r2SCAN meta-GGA predicts that the OZr₃(112̄1) surface (P6₃22, no. 182) (remark: on the first side of (11−21), next to Zr) has a r2SCAN activation energy for dissociation of adsorbed NH₃ of 0.56 eV, an energy of dissociatively adsorbed NH₃ with adjacent fragments, using the r²SCAN functional of -2.97 eV and an energy of the NH₃ dissociation transition state with the r2SCAN functional of -0.629 eV.
r2SCAN meta-GGA gives Hᵢ in CHf₅N₄ (R3̄m, no. 166) a H–host binding energy for a single guest atom of -1.38 eV, a ΔV on adding one H atom of 3.4 Å3 and a change in total magnetic moment of the cell on adding one H atom of 0.00 μB.
HSE06 hybrid DFT predicts that O₈Sr₆Zr (Fm3̄m, no. 225) has a magnetic moment per atom of 0.00 μB per atom.
HSE06 hybrid DFT predicts that GaO₆Pr₃ (Cmc2₁, no. 36) (remark: 4f levels left out) has a calculated E_g^dir of 5.42 eV and a calculated band gap including spin-orbit coupling of 5.25 eV.